Task: estimate the HSE06 on r2SCAN geometries result for an O atom (bonded to 2 Ga and 2 Zn; 3.54 Å from the defect) at an O vacancy holding one H (charge -1; as H on metal; the missing O was bonded to 1 In, 1 Ga and 1 Zn; nearest metals Zn at 1.6 Å, In at 2.0 Å, Ga at 2.5 Å, Zn at 3.1 Å and Zn at 3.5 Å) in melt-quenched amorphous InGaZnO$_4$ (quench rate 270 K/ps) (remark: such values missed their lab check; a learned potential made the glass; it may ionize in a larger cell; metals trap two of the electrons, and in HSE06 such forms are almost never as stable as charge +1; includes a lasting rearrangement of the glass).
Answer: quadrupole coupling C_Q of ¹⁷O -2.54 MHz